NbWMo2S8 (No. 187) by PBE+D3(BJ) => elastic constant C33 65.90 GPa, elastic constant C44 17.02 GPa, highest zone-centre vibration of the computed cell 454.9 cm⁻¹
TiNbAlC (P-6m2) by DFT-PBE => elastic constant C33 278.4 GPa, elastic constant C44 125.5 GPa, Poisson's ratio (Hill average) 0.210, longitudinal speed of sound in a polycrystal 7.749 km/s, transverse speed of sound in a polycrystal 4.692 km/s, elastic Debye temperature 637.0 K
MoSi3C4 (No. 156) by DFT-PBE => elastic constant C33 493.4 GPa, elastic constant C44 108.5 GPa, Poisson's ratio (Hill average) 0.229, longitudinal speed of sound in a polycrystal 9.709 km/s, transverse speed of sound in a polycrystal 5.754 km/s, elastic Debye temperature 850.7 K
BaSrHf2O6 (No. 121) by DFT-PBEsol => elastic constant C33 358.4 GPa, elastic constant C44 93.20 GPa, Poisson's ratio (Hill average) 0.242, longitudinal speed of sound in a polycrystal 6.075 km/s, transverse speed of sound in a polycrystal 3.542 km/s, elastic Debye temperature 485.8 K
HfTi2N2O (No. 107) by DFT-PBEsol => elastic constant C33 498.9 GPa, elastic constant C44 86.82 GPa, Poisson's ratio (Hill average) 0.282, longitudinal speed of sound in a polycrystal 7.160 km/s, transverse speed of sound in a polycrystal 3.944 km/s, elastic Debye temperature 603.5 K
WC-type niobium nitride by DFT-PBE => elastic constant C33 761.7 GPa, elastic constant C44 213.8 GPa
B4P3N (P63mc) by GFN1-xTB (tight binding) => elastic constant C33 516.7 GPa, elastic constant C44 137.0 GPa, highest zone-centre vibration of the computed cell 857.7 cm⁻¹, energy of mixing from BN and BP in the P63mc structure 223.2 meV/atom, Poisson's ratio (Hill average) 0.176, Vickers hardness (empirical estimate) 24.73 GPa
CrMoCN (No. 187) by DFT (r2SCAN) => elastic constant C33 852.9 GPa, elastic constant C44 260.7 GPa, Poisson's ratio (Hill average) 0.217, longitudinal speed of sound in a polycrystal 9.391 km/s, transverse speed of sound in a polycrystal 5.646 km/s, elastic Debye temperature 889.4 K